DFT results

| crystal | symmetry | theory | remark | cell volume per atom [Å3/atom] |
|---|---|---|---|---|
| Sc2Pd3Pt | R-3m | HSE06 | - | 17.2 |
| As2Te5 | Fdd2 | optPBE-vdW | doubtful: it relaxed to a cell whose proportions differ from the given one's by over 8% | 40.9 |